Calculated properties

## HF-adsorbed rutile SnO2(110) (surface density 4.7 HF nm⁻², no preadsorbed species), lateral cell area of 1.29 nm²
HSE06//r2SCAN+rVV10 results
remark: sensitive to the slab's thickness
VBM of the upper half of the slab vs. vacuum: -9.53 eV
CBM of the slab's upper half vs. vacuum: -5.65 eV